ordered CuIn₀.₅Al₀.₅O₂ (space group C2/m, monoclinic), neutral aluminum vacancy defect, 32-atom supercell, referenced to the pure elements
functional: r2SCAN
remark: doubtful
formation energy: 9.03 eV

Sc2NiGa (space group P4/mmm), neutral Ni vacancy, 32-atom cell, from the pure elements
functional: PET-OMat-S (machine-learned potential)
formation energy: 1.38 eV

Cr₃Ta₁₃ (space group Amm2, orthorhombic), neutral tantalum vacancy defect (site 3 of 7), 32-atom cell, Ta-rich growth conditions
functional: HSE06
remark: doubtful: it includes the strain energy of another functional's geometry
formation energy: 3.47 eV

MgC2O4 (space group P21/c), neutral O vacancy (2-fold site), 28-atom cell, from the pure elements
functional: revTPSS
remark: doubtful: it includes the strain energy of another functional's geometry
formation energy: 4.60 eV

F₆MoNi (space group R3̄, rhombohedral), neutral copper in an interstitial position, 32-atom supercell, referenced to the pure elements
functional: r²SCAN+rVV10
formation energy: 2.00 eV

Hf5Ta2C7 (space group P-1), neutral C vacancy (next to 5 Hf and 1 Ta), 28-atom cell, from the pure elements
functional: PBEsol
formation energy: 1.26 eV

Cs₂S₂Zn (space group Ibam, orthorhombic), neutral oxygen in an interstitial position, 30-atom supercell, referenced to the pure elements
functional: HSE06
remark: doubtful: it includes the strain energy of another functional's geometry
formation energy: -0.92 eV

LaRuIrP2 (space group P4/nmm), neutral H interstitial, 30-atom cell, from the pure elements
functional: r2SCAN
formation energy: 0.59 eV